Simulation summary

Calculations on CH₃Br* → CH₃* + Br* on D0₂₃-ZrAl₃(110), Al-terminated with RPBE//rev-vdW-DF2 (remark: not checked against measurements) yield a reaction energy for separately adsorbed reactants and products of -1.92 eV.
With rev-vdW-DF2, we obtain for the reaction ZrCpCl* → Zr(Cp)* + Cl* on Si-terminated ZrSi2(021) (axes c < a < b) (remark: this method puts whole depositions too far uphill) a reaction energy for separately adsorbed reactants and products of -0.16 eV.
Calculations on the dissociation of adsorbed CH₃OH into adsorbed CH₂OH and H on the Rh(111) surface precovered with 1.9 MeCp ligands per nm² (simulation cell of 1.57 nm² in the surface plane) with RPBE//rev-vdW-DF2 (remark: not checked against measurements) yield a reaction energy for separately adsorbed reactants and products of 0.32 eV.
Calculations on HCOOH* → HCO* + OH* on CO-precovered Ir(211) (9.1 CO/nm²) (simulation cell of 1.09 nm² in the surface plane) with rev-vdW-DF2 (remark: not checked against measurements) yield a reaction energy for separately adsorbed reactants and products of 0.52 eV.
With rev-vdW-DF2//r2SCAN+rVV10, we obtain for the reaction O-H* + VCp2 → O-V(C5H5)* + CpH (first ligand exchange) on SiO₂(101) surface (α-cristobalite) bearing 4.9 OH/nm² as single silanols (1.63 nm² slab cell) (remark: not checked against measurements; a second program differs on some of this step's energies) an overall reaction energy, from separated reactants to separated products of 0.90 eV, a ΔE_rxn from the separated reactants to the adsorbed products, prior to desorption of -0.36 eV and a desorption energy E_des (gaseous product) of 1.26 eV.
With r2SCAN+rVV10, we obtain for the reaction Al(CH3)3(g) + H* → Al(CH3)2* + CH4(g) (exchange with a surface group; the molecule's C atom bonds to the surface group's H atom, and the rest of the molecule stays on the surface) at a surface In atom on H/InN(0001) (H coverage of 3/4 monolayer, surface supercell of 1.30 nm²) (remark: not checked against measurements; a carrier lies partly on the slab's underside; a structure isn't fully relaxed; its electronic state is in doubt; other bonds change too; the product isn't quite the equation's) an overall reaction energy, from separated reactants to separated products of -1.53 eV and a desorption energy E_des (gaseous product) of 0.24 eV.
Calculations on H elimination from AlH(N(CH₃)₂)* on Al-terminated Ni₂Al₃(10-11), yielding Al(N(CH₃)₂)* + H* with optB88-vdW//rev-vdW-DF2 (remark: this method puts whole depositions too far uphill) yield a reaction energy for separately adsorbed reactants and products of 0.09 eV.
Calculations on the reaction Hf(CH3O)(MeCp)(CH3)* → Hf(CH3O)(CH3)* + (MeCp)* on Si-terminated HfSi(210) (axes b < c < a) with RPBE//rev-vdW-DF2 (remark: this method puts whole depositions too far uphill) yield a reaction energy for separately adsorbed reactants and products of 0.99 eV.
With r2SCAN+rVV10, we obtain for the reaction CH3* + H* → CH4(g) (recombinative desorption) at two neighbouring top atoms (Ga-CH3 and Ga-H) on otherwise H-covered Al₀.₅Ga₀.₅N(0001) (0.75 ML H (per top-layer atom), cell area 1.02 nm²) (remark: not checked against measurements; one random arrangement of the alloy) a reaction energy ΔE with the products at infinite separation of 2.09 eV, a surface reaction energy before desorption of the gaseous product of 2.02 eV and a desorption energy of the gaseous byproduct of 0.08 eV.
With rev-vdW-DF2, we obtain for CH₃OH(ads) → CH₂OH(ads) + H(ads) on Ru(10-15) with 0.6 nm⁻² of preadsorbed para-cymene (1.69 nm² cell, cymene: p-cymene) (remark: not checked against measurements; the search may have missed a lower arrangement of the layer) a reaction energy for separately adsorbed reactants and products of -0.60 eV.
Calculations on the ligand transfer F* + SiHCl(CH3)2 → Cl* + SiHF(CH3)2, which hands Cl to a top Ga atom (originally bonded to 3 F and 2 O) on surface-fluorinated β-Ga₂O₃(010), 11.6 F nm⁻² (lateral cell area of 1.37 nm²) with HSE06-D3(BJ)//r2SCAN+rVV10 (remark: not checked against measurements; the ligand ends on another atom; the surface is metastable, as it has a lower form) yield a reaction energy from the most stable bound state found to the separated products of 1.09 eV.
With HSE06-D3(BJ)//r2SCAN+rVV10, we obtain for the etch step (*C)2SiF2 + HF(g) + H2O(g) → (*C)SiF3 + *CH + H2O(g) (HF breaking the Si-C back bond, with H2O as the proton's relay; once the site has reacted with 1 HF) on hydrogen-terminated 4H-SiC(0001) with one Si-H bond per top-layer Si atom (periodic slab with a lateral area of 0.98 nm²) (remark: not checked against measurements; on the hexagonally stacked one of this polytype's two terraces; other bonds change too) an energy of the separated products relative to the separated reactants of -0.49 eV and a ΔE (separated reactants → adsorbed products) of -0.63 eV.
With optB88-vdW//rev-vdW-DF2, we obtain for the reaction CHC* → CH* + C* on Al/Ru-terminated RuAl(110) (remark: not checked against measurements) a reaction energy for separately adsorbed reactants and products of -0.34 eV.
Calculations on the reaction In-O + HBr → In-Br + H-O of one molecule with one In-O bond in vitreous In₂O₃ (one representative bond of length 2.24 Å between the attacked In (bound to 6 O) and the departing O (bound to 4 In, at 90°, 110° and 167° to the bond)) with rev-vdW-DF2 on r2SCAN+rVV10 geometries (remark: the same calculation in r2SCAN+rVV10 missed its lab check on reaction energies; a learned potential made the glass; other bonds change too; the search is unsure in glasses with a metal; the molecule falls apart with no barrier; the energy may include a settling of the glass) yield a Δ_rE relative to the infinitely separated molecule and glass, negative if exoergic of 2.34 eV.
With RPBE//r2SCAN+rVV10, we obtain for the ligand transfer F* + B(NMe2)3 → NMe2* + BF(NMe2)2, which hands NMe2 to a top Zn atom (originally bonded to 4 F and 1 O) on fluorinated wurtzite ZnO (10-10) surface with an F coverage of 11.9 nm⁻² (lateral cell area of 1.34 nm²) (remark: not checked against measurements; other bonds change too; the surface is metastable, as it has a lower form) a ΔE_rxn (separated reactants → adsorbed products, before desorption) of 0.60 eV.
With r2SCAN+rVV10//rev-vdW-DF2, we obtain for the reaction cyclo[CH(SiI2)CHCHCHCH]* → (Cp)* + SiI2* on Mo/Si-terminated tetragonal MoSi2(110) (remark: not checked against measurements) a reaction energy for separately adsorbed reactants and products of 0.50 eV.
Calculations on the reaction Si₃H₈* → SiH₃SiH₂* + SiH₃* on Si-terminated TaSi₂(10-12) precovered with 7.9 CH₃ per nm² (simulation cell of 1.53 nm² in the surface plane) with optB88-vdW//rev-vdW-DF2 (remark: not checked against measurements; the surface itself rearranges; the layer rearranges into a lower form than its reference; an adsorbed state may be short-lived; it may split as it lands; the layer rearranges into a higher form than its reference, and a lower one may exist; the layer has a lower arrangement that the search missed) yield a reaction energy for separately adsorbed reactants and products of -0.61 eV.
With rev-vdW-DF2, we obtain for the reaction AlHCl* → AlH* + Cl* on Al-terminated NiAl(100) (remark: this method puts whole depositions too far uphill) a reaction energy for separately adsorbed reactants and products of -0.33 eV.
Calculations on the reaction Al(CH3)2ClI* + Cu* → Al(CH3)ClI* + Cu(CH3)* on Al/Cu-terminated η2-CuAl(001) (axes b < c < a) with r2SCAN+rVV10//rev-vdW-DF2 (remark: this method puts whole depositions too far uphill) yield a reaction energy for separately adsorbed reactants and products of -0.90 eV.
Calculations on the reaction W(CO)5* → W(CO)4* + CO* (further dissociation; following W(CO)6 → W(CO)5* + CO*; the grafted W is bonded to four Cu of the surface) on Cu(111) clean surface (0.88 nm² slab cell) with r2SCAN+rVV10 (remark: not checked against measurements) yield a reaction energy (negative = exothermic) of 0.50 eV.
With optB88-vdW//rev-vdW-DF2, we obtain for the reaction Ti(CH3CH(CH3)O)* + H* → Ti* + CH3CH(CH3)OH* on Si/Ti-terminated C54-TiSi2(131) (axes a < b < c) (remark: this method puts whole depositions too far uphill) a reaction energy for separately adsorbed reactants and products of 1.36 eV.
Calculations on dissociation of adsorbed N₂H₄ into 2 adsorbed NH₂ on Mo(110) at an I precoverage of 6.2 nm⁻² (simulation cell of 1.12 nm² in the surface plane) with r2SCAN+rVV10//rev-vdW-DF2 (remark: not checked against measurements) yield a reaction energy for separately adsorbed reactants and products of -2.55 eV.
With PBE0-D3(BJ) on r2SCAN+rVV10 geometries, we obtain for the reaction Si-H + NH3 → Si-NH2 + H2 of one molecule with one Si-H bond in a-Si:H (10% H, H₁₂Si₁₀₈ cell) (lowest obtained in a survey of bonds of the same type) (remark: the same calculation in r2SCAN+rVV10 missed its lab check on reaction energies; a learned potential made the glass; some cells of the glass have a lower form) a reaction energy E_rxn (w.r.t. the isolated molecule and bare glass, by-product outgassed, negative if downhill) of -0.45 eV.
With RPBE//r2SCAN+rVV10, we obtain for the reaction SiH2Cl* → SiHCl* + H* (decomposition of an adsorbed fragment; the group's H moves to a surface Ge atom that is three or more bonds from its site, and its Si atom bonds to a surface Ge atom that is two bonds from its site) at the two atoms of one dimer (Ge-SiH2Cl and Ge-Cl) on (001)-(2×1) surface of Ge, clean away from the reaction site (2.56 nm² slab cell) (remark: not checked against measurements; the reference surface relaxed to a lower form) a best-site reaction energy to the product, among the sites sampled of -0.07 eV.
Calculations on Ni(PF₃)₂* → Ni(PF₃)* + PF₃* on the Ni/Si-terminated NiSi(010) surface (b < a < c) with r2SCAN+rVV10//rev-vdW-DF2 (remark: this method puts whole depositions too far uphill) yield a reaction energy for separately adsorbed reactants and products of -0.65 eV.
Calculations on the etch step NF3(g) → 3 F (each on 1 Mo) + N (on 5 Mo) (NF3 breaking its N-F bond) on bare β-Mo2N(001) (1.44 nm² cell) with RPBE//r2SCAN+rVV10 (remark: not checked against measurements; its electronic state is in doubt; r2SCAN+rVV10's magnetism here may be an artefact; the surface is metastable, as it has a lower form) yield a reaction energy from the separated reactants to the product of -9.73 eV.
Calculations on the reaction Si-O + HF → Si-F + H-O of one molecule with one Si-O bond in amorphous Na2Si2O5 (mean over 3 typical bonds) with PBE0-D3(BJ) on r2SCAN+rVV10 geometries (remark: the same calculation in r2SCAN+rVV10 missed its lab check on reaction energies; a learned potential made the glass; the search is unsure in glasses with a metal) yield a Δ_rE relative to the infinitely separated molecule and glass, negative if exoergic of 0.02 eV.
Calculations on the reaction Si₃H₈* → SiH₃SiH₂* + SiH₃* on Si-terminated NiSi₂(111) precovered with 1.7 PF₃ per nm² (simulation cell of 1.15 nm² in the surface plane) with r2SCAN+rVV10//rev-vdW-DF2 (remark: not checked against measurements; an adsorbed state may be short-lived) yield a reaction energy for separately adsorbed reactants and products of -1.28 eV.
With r2SCAN+rVV10, we obtain for the reaction Si-O + HCl → Si-Cl + H-O of one molecule with one Si-O bond in glassy SiO_x at x = 1.5 (Si₄₄O₆₆ structural model) (one bond selected for low E_product, r = 1.63 Å, θ(Si–O–Si) = 153°, nearest neighbors of attacked Si: 4 O, of leaving O: 2 Si) (remark: this method missed its lab check on reaction energies; the glass is a bond-switching model) a Δ_rE relative to the infinitely separated molecule and glass, negative if exoergic of -0.25 eV.
With RPBE//rev-vdW-DF2, we obtain for breakdown of Co(CO)₂(NO) already adsorbed on Co/Si-terminated CoSi₂(110) into Co(CO)₂* and NO* (remark: this method puts whole depositions too far uphill) a reaction energy for separately adsorbed reactants and products of -0.55 eV.
Calculations on the etch step (*N)2(*NH)Si(CH3) + HCl(g) → (*N)2(*NH)SiCl + CH4(g) (HCl replacing CH3) on β-Si3N4(0001) with 6.0 NH2 and 6.0 NH per nm² (1.50 nm² cell) with r2SCAN+rVV10 (remark: not checked against measurements) yield an energy of the separated products relative to the separated reactants of -1.30 eV, a ΔE (separated reactants → adsorbed products) of -1.43 eV and a desorption energy E_des of the volatile product of 0.14 eV.
Calculations on the reaction Hf(N(CH3)2)3(Cp)* + H* → Hf(N(CH3)2)3* + CpH* on Hf/N-terminated HfN(100) with optB88-vdW//rev-vdW-DF2 (remark: this method puts whole depositions too far uphill) yield a reaction energy for separately adsorbed reactants and products of -0.34 eV.